Computed values

rutile titanium dioxide, Cu hopping between interstitial positions, doubly positive, unpaired electrons: 1 / CCSD(T) embedded in RPA+ (remark: this method missed its lab check) / migration barrier along [0 0 1]: 0.21 eV
defect chalcopyrite zinc aluminum telluride, Nd-on-Zn substitution (Nd$_{Zn}$) / HSE06 (remark: 4f levels left out) / (+1/0) charge transition level above the VBM: 1.81 eV / (+1/0) charge transition level below the CBM: 0.64 eV / (0/-1) charge transition level above the VBM: 2.22 eV / (0/-1) charge transition level below the CBM: 0.22 eV